First-principles data

Compound & System & Theory & Remark & Shortest bond length O-Al [Å] & Longest bond length O-Al [Å] & Bond length O-Ga (to the adsorbate) [Å] \\
\hline
clean α-Al$_2$O$_3$(0001) slab & surface O atom (bonded to 3 Al, and to Ga of the adsorbate; level with the adsorbate-free surface's top heavy atom) beside intact adsorbed GaMe3, surface coverage 0.73 nm⁻² & r2SCAN+rVV10 & at best metastable, as a reacted form is lower & 1.78 & 2.05 & 2.00 \\